When Li2CdSnGe2 [R3m] is calculated with DFT (LDA), the DOS near EF (about ±0.2 eV) is 0.173 states/eV per atom.
When hexagonal AgInPCl [P6̄m2, No. 187] is calculated with SCAN, the DOS near EF (about ±0.2 eV) is 0.482 states/eV per atom and the avg. Fermi velocity vF is 5.562 10⁵ m/s.
When cubic Ti₄CN₃ [Pm3̄m, No. 221] is calculated with rVV10, the DOS near EF (about ±0.2 eV) is 0.373 states/eV per atom.
We ran DFT-PBEsol on monoclinic SbIn [C2/m, No. 12] and found that its DOS near EF (about ±0.2 eV) is 0.513 states/eV per atom, its direction-averaged Drude plasma frequency is 9.090 eV and its mean ρ0 × λ over crystal directions is 7.816 10⁻¹⁶ Ω m².
When Pt2GeSi [P4/mmm] is calculated with DFT (LDA), the DOS near EF (about ±0.2 eV) is 0.461 states/eV per atom and the avg. Fermi velocity vF is 7.260 10⁵ m/s.
When tetragonal CdTiO₂Se [P4/mmm, No. 123] (lattice parameters set to CdTiO₂S values) is calculated with optB86b-vdW, the DOS near EF (about ±0.2 eV) is 0.147 states/eV per atom.
We ran DFT (LDA) on InB2Sb2As [P3m1] (at 6 GPa) and found that its DOS near EF (about ±0.2 eV) is 0.123 states/eV per atom.
When hexagonal Lu [P6₃/mmc, No. 194] is calculated with DFT-PBE, the DOS near EF (about ±0.2 eV) is 1.738 states/eV per atom, the avg. Fermi velocity vF is 2.944 10⁵ m/s, the direction-averaged Drude plasma frequency is 4.101 eV, the ab-plane unscreened plasma frequency is 3.463 eV, the free-carrier plasma energy in the c direction is 5.146 eV and the mean ρ0 × λ over crystal directions is 9.903 10⁻¹⁶ Ω m².
We ran DFT-PBEsol on rhombohedral Zr₃CN [R3m, No. 160] and found that its DOS near EF (about ±0.2 eV) is 0.697 states/eV per atom, its direction-averaged Drude plasma frequency is 2.974 eV, its ab-plane unscreened plasma frequency is 3.222 eV, its free-carrier plasma energy in the c direction is 2.400 eV, its mean ρ0 × λ over crystal directions is 15.42 10⁻¹⁶ Ω m² and its in-plane ρλ product is 13.58 10⁻¹⁶ Ω m².
We ran DFT-r2SCAN on tetragonal TaVC₂ [P4/mmm, No. 123] (lattice parameters set to TaNbC₂ values) and found that its DOS near EF (about ±0.2 eV) is 0.566 states/eV per atom, its avg. Fermi velocity vF is 4.788 10⁵ m/s, its isotropic shear modulus μ (Hill approximation) is 171.3 GPa, its E_VRH is 406.2 GPa, its elastic modulus C11 is 452.2 GPa and its elastic modulus C12 is 95.11 GPa.
When tetragonal ordered PtNiGe₀.₅Si₁.₅ [P4mm, No. 99] (-2% (001) biaxial strain) is calculated with DFT (LDA), the DOS near EF (about ±0.2 eV) is 0.296 states/eV per atom.
We ran DFT-PBEsol on tetragonal ordered Cd₀.₅Hg₀.₅S₀.₅Te₀.₅ [P4/mmm, No. 123] (pressurized to 3 GPa) and found that its DOS near EF (about ±0.2 eV) is 0.298 states/eV per atom and its avg. Fermi velocity vF is 7.501 10⁵ m/s.